Computed values

1. a CuInP2S6-type monolayer of CuGaP2S6 at the transition state of uniform polarization reversal, the polar form is taken with its dipole pointing up, in an applied vertical field D/ε0, positive upward, atoms held fixed: LDA (remark: not checked against measurements) energy relative to its polar form at 2 V/nm 180.17 meV per 10-atom cell